Task: estimate the r2SCAN shifted to the HSE06 gap result for Tl2Zn(H2P2O7)2·2H2O (P-1).
Answer: threshold energy for direct absorption of 1 per micrometer 6.44 eV, theoretical absorption threshold measured from the band-gap energy 0.06 eV, threshold energy for direct absorption of 10 per micrometer 6.59 eV, direct-transition absorption coefficient α(589 nm) 0.00 per μm and ideal solar cell efficiency for a 0.5 μm thick absorber with direct absorption only 0.0 %

Q: What does r2SCAN shifted to the HSE06 gap give for Eu2BrClF2 (P4mm)?
A: The threshold energy for direct absorption of 1 per micrometer is 3.36 eV, the theoretical absorption threshold measured from the band-gap energy is 0.16 eV, the threshold energy for direct absorption of 10 per micrometer is 4.41 eV, the direct-transition absorption coefficient α(589 nm) is 0.00 per μm and the ideal solar cell efficiency for a 0.5 μm thick absorber with direct absorption only is 1.8 %.

Q: What does r2SCAN shifted to the HSE06 gap give for La3NiInS7 (P63)?
A: The threshold energy for direct absorption of 1 per micrometer is 3.03 eV, the theoretical absorption threshold measured from the band-gap energy is 0.07 eV, the threshold energy for direct absorption of 10 per micrometer is 3.12 eV, the direct-transition absorption coefficient α(589 nm) is 0.00 per μm and the ideal solar cell efficiency for a 0.5 μm thick absorber with direct absorption only is 4.1 %.

Q: What does r2SCAN+U shifted to the HSE06 gap give for KMnCl3 (P4/mbm)?
A: The threshold energy for direct absorption of 1 per micrometer is 5.70 eV, the theoretical absorption threshold measured from the band-gap energy is 0.22 eV, the threshold energy for direct absorption of 10 per micrometer is 5.87 eV, the direct-transition absorption coefficient α(589 nm) is 0.00 per μm and the ideal solar cell efficiency for a 0.5 μm thick absorber with direct absorption only is 0.0 %.

Task: estimate the r2SCAN+rVV10 shifted to the HSE06 gap result for Na2In2GeS6 (Cc).
Answer: threshold energy for direct absorption of 1 per micrometer 3.56 eV, theoretical absorption threshold measured from the band-gap energy 0.17 eV, threshold energy for direct absorption of 10 per micrometer 4.19 eV, direct-transition absorption coefficient α(589 nm) 0.00 per μm and ideal solar cell efficiency for a 0.5 μm thick absorber with direct absorption only 1.0 %

Q: What does r2SCAN+rVV10 shifted to the HSE06 gap give for C13H10Cl2N2O (P-1)?
A: The threshold energy for direct absorption of 1 per micrometer is 3.50 eV, the theoretical absorption threshold measured from the band-gap energy is 0.04 eV, the threshold energy for direct absorption of 10 per micrometer is 3.54 eV, the direct-transition absorption coefficient α(589 nm) is 0.00 per μm and the ideal solar cell efficiency for a 0.5 μm thick absorber with direct absorption only is 1.1 %.

Task: estimate the r2SCAN+U shifted to the HSE06 gap result for MnTi2NbO8 (Cmmm).
Answer: threshold energy for direct absorption of 1 per micrometer 3.51 eV, theoretical absorption threshold measured from the band-gap energy 0.79 eV, threshold energy for direct absorption of 10 per micrometer 3.77 eV, direct-transition absorption coefficient α(589 nm) 0.00 per μm and ideal solar cell efficiency for a 0.5 μm thick absorber with direct absorption only 2.2 %

Task: estimate the r2SCAN shifted to the HSE06 gap result for KOH (Cmc21).
Answer: threshold energy for direct absorption of 1 per micrometer 5.91 eV, theoretical absorption threshold measured from the band-gap energy 0.31 eV, threshold energy for direct absorption of 10 per micrometer 6.75 eV, direct-transition absorption coefficient α(589 nm) 0.00 per μm and ideal solar cell efficiency for a 0.5 μm thick absorber with direct absorption only 0.0 %